At the r2SCAN+rVV10 level, the reaction Si-N + NH3 → Si-NH2 + H-N of one molecule with one Si-N bond in amorphous SiCN:H with a hydrogen content of 21 at.% (simulation cell Si46N32C26H28) (one representative bond, length 1.81 Å, reacting Si center with 3 N and 1 C neighbors, departing N with 3 Si at 113° and 121° relative to the bond) (remark: the glass is a bond-switching model; this glass's gap and easiest reactions may be those of defects) shows a calculated band gap at Γ of the host cell before the molecule is added of 3.15 eV, a calculated HOMO–LUMO gap of the reactant-complex cell at Γ of 3.21 eV and a calculated cell bandgap at the Γ point after the reaction of 3.05 eV.